chalcopyrite GaCuTe2
functional: r2SCAN+rVV10
calculated density: 6.00 g/cm³
formation energy with respect to competing phases: -33 meV/atom
cohesive energy (E_coh): 3.36 eV atom⁻¹
experiment: density = 5.99 g/cm³ (chalcopyrite), cohesive energy = 3.239 eV per atom (heat of atomization)